PBEsol+DMFT predicts that nickel pyrovanadate (Ni2V2O7) (C2/c, No. 15) (remark: not the ground state) has a largest long-lived d-shell local moment in the paramagnetic state of 1.838 μB and a max. instantaneous d moment of 1.889 μB.